Simulation summary

We ran DFT (PBEsol) on the (010) surface of CoNi2Te2 (Ibam) (5.2 Å film) and found that its work function Φ is 4.37 eV.
When a (11-20)-oriented CoAg3Cu2 surface (No. 156) (thickness t = 8.2 Å) is calculated with BEEF-vdW, the magnetic moment per atom is 0.28 Bohr magnetons per atom.
When a (001)-oriented BiBO3 surface (No. 14) (thickness t = 7.9 Å) is calculated with r2SCAN meta-GGA, the surface formation energy is 0.51 J m⁻².
We ran optB88-vdW on the neutral point defect V_C (site 5 of 7) in GeSi7C7Sn (No. 8) (supercell of 48 atoms) and found that its electronic density of states near the Fermi level (within about 0.4 eV) is 0.029 states/eV per atom.
When CeO (Fm-3m) is calculated with r2SCAN+D3(BJ)+SOC, the electronic density of states near the Fermi level (within about 0.4 eV) is 1.833 states/eV per atom.
When a neutral Ga vacancy in SrAg8Ga4 (C2/m) (26-atom cell, from the pure elements) is calculated with r2SCAN meta-GGA, the energy of formation is 0.77 eV.
We ran HSE06@PBE on orthorhombic LaInO3 (Pnma) and found that its computed band-gap energy is 4.25 eV.
We ran r2SCAN meta-GGA on a (001)-oriented Fe3N2 surface (No. 62) (thickness t = 5.5 Å) and found that its average nearest-neighbor distance is 1.961 Å, its vertical distance between the film's topmost and bottommost nuclei is 4.206 Å and its shortest interatomic contact is 1.862 Å.
We ran MACE-MPA-0+D3(BJ) (machine-learned potential) on Li2SeO4 (No. 91) and found that its shear modulus (VRH average) is 44.32 GPa, its E_VRH is 113.6 GPa, its elastic stiffness c11 is 153.2 GPa, its elastic stiffness c12 is 35.43 GPa, its elastic stiffness c13 is 69.81 GPa and its elastic stiffness c33 is 123.4 GPa.
When the point defect Na_Ca in Ca2RuZn3 (No. 166) (1 out of 8) is calculated with optB86b-vdW, the electronic density of states near the Fermi level (within about 0.4 eV) is 0.478 states/eV per atom.
When the point defect Cl_S (site 3 of 4) in PtSTe (No. 6) (1 out of 16) is calculated with r2SCAN+D3(BJ), the unit cell dimension a is 6.542 Å, the cell parameter along the b axis is 3.784 Å, the c-axis lattice parameter is 10.73 Å, the mean distance between the dopant and its 3 nearest neighbours is 2.615 Å and the change in cell volume per atom is 0.917 %.
When the neutral point defect P_N in In4NP3 (No. 25) (supercell of 32 atoms) is calculated with r2SCAN meta-GGA, the average displacement of first-nearest-neighbor atoms away from the defect site is 0.294 Å and the largest atomic shift in the host crystal is 0.321 Å.
When Ge substituting for P in In3N2P (Cc) (1 in 6) is calculated with HSE06 hybrid DFT, the computed HOMO-LUMO gap is 0.000 eV.
When the point defect Al_Ge (site 4 of 5) in Ge5Si2C (No. 6) (Al doping level: 10%) is calculated with DFT (PBEsol), the electronic density of states near the Fermi level (within about 0.4 eV) is 0.196 states/eV per atom.
When the point defect Fe_Au in A15 V3Au (1 out of 8) is calculated with PET-OMat-S (machine-learned potential), the substitutional energy is -0.56 eV.
When a (001)-oriented CsKO surface (No. 12) (thickness t = 13.5 Å) is calculated with HISS+SOC (remark: doubtful: it includes the strain energy of another functional's geometry), the surface formation energy is 0.14 J m⁻².
When a (010)-oriented TaIr2 surface (No. 65) (thickness t = 18.0 Å) is calculated with r2SCAN meta-GGA, the average nearest-neighbor distance is 2.722 Å, the vertical distance between the film's topmost and bottommost nuclei is 15.91 Å and the shortest interatomic contact is 2.696 Å.
We ran r2SCAN meta-GGA on a sheet of HfNb2Se6 and found that its electronic density of states near the Fermi level (within about 0.4 eV) is 0.498 states/eV per atom.
We ran DFT (PBEsol) on a (110)-oriented GeTe2 surface (No. 122) (thickness t = 12.4 Å) and found that its electron affinity χ is 4.83 eV.
We ran r2SCAN+SOC on the neutral point defect B_i in SrRu2P2 (No. 139) (relative to the pure elements, supercell of 25 atoms) and found that its energy of formation is 1.33 eV.
We ran HSE06 hybrid DFT on a (10-10)-oriented Sc3AsS2 surface (No. 164) (thickness t = 12.9 Å) and found that its electronic density of states near the Fermi level (within about 0.2 eV) is 0.322 states/eV per atom.
When a (11-20)-oriented Ba2PdCuP2 surface (No. 187) (thickness t = 4.2 Å) is calculated with r2SCAN meta-GGA, the surface formation energy is 0.76 J m⁻².
We ran r2SCAN meta-GGA on the (101) surface of TaMoN (P4/nmm) (11.4 Å film) (remark: doubtful) and found that its electronic density of states near the Fermi level (within about 0.2 eV) is 0.480 states/eV per atom.
When CoNi3Cu3 (No. 160) is calculated with SevenNet-0 (machine-learned potential), the enthalpy of formation is 0.05 eV/atom.